crystal & symmetry & system & theory & remark & result \\
\hline
the gas-phase reaction TiCp2Me2 + H2 → TiCpHMe2 + CpH & - & - & transition-state theory on CCSD(T)//PBE0-D3(BJ) & not checked against measurements & log10 k_eff (s⁻¹) per molecule at 100 Pa co-reactant pressure and 200 °C -19.8; log10 k_eff (s⁻¹) per molecule at 100 Pa co-reactant pressure and 300 °C -15.5; log10 k_eff (s⁻¹) per molecule at 100 Pa co-reactant pressure and 400 °C -12.4 \\
amorphous Si₃N₄ film surface with NH₂ and NH site densities of 4.3 and 4.3 nm⁻², respectively & - & reaction GeH4 → GeH3* + H* (with the H going to the surface's N, opening one of the surface's Si-N bonds), supercell area of 1.16 nm² & r²SCAN+rVV10 & not checked against measurements; its edge-sharing tetrahedra may be unusually reactive; one patch of a glass that a learned potential made; the slab has a lower form & ΔE, separated reactants → adsorbed products -0.01 eV \\
a single Ru adatom on Ta(110) with Al in a quarter of its top layer & - & - & r²SCAN+rVV10 & the added element's arrangement is assumed & d_min(adatom–Al) at the lowest-energy adsorption site 2.42 angstrom; vertical distance above the outermost atom of the clean surface, at the minimum-energy site 1.28 angstrom; net Bader charge at the lowest-energy adsorption site -1.50 e; adatom local spin magnetic moment, magnitude, by Hirshfeld analysis at the energetically most favorable site 0.00 μB \\
indium arsenide & F-43m & 90° Shockley partials, Burgers vector 1/6⟨112⟩, line along ⟨110⟩, glide plane (111), core structure: glide set, with the single-period reconstruction, dipole array with cores 21 Å apart & r2SCAN & not checked against measurements; a filled level lies in the conduction band, which a lone core would probably empty & mean core energy of the As and In cores for a core radius of one Burgers vector 0.189 eV/Å; total energy per unit length of dislocation line, E_core + Eel + ESF, As/In core average 0.462 eV/Å \\